Compound, Symmetry, System, Method, Result
MnFeAl, P4/nmm, (110) surface, r2SCAN, specific surface energy 1.7 J/m2
β-Ti3Au, Pm-3n, (100) surface plane, r2SCAN, work function φ 3.8 eV